Calculated properties

crystal; space group; theory; remark; result
Tm4Ba3O9; R3; hybrid DFT (HSE06); 4f levels left out; calculated least direct gap 5.19 eV
Ta2MgO4; Pnnm; DFT (r2SCAN); -; "shear modulus 131 GPa; Young's modulus 320 GPa"